{"formula": "TiTe", "sg": "P4/nmm", "case": "neutral interstitial N atom, 32-atom supercell, Te-rich conditions", "xc": "r²SCAN+D3(BJ)", "energy of formation [eV]": -1.3}